DFT results

BeGa2GeN4 (Pmn21) / r²SCAN / volume per atom: 10.3 Å³ per atom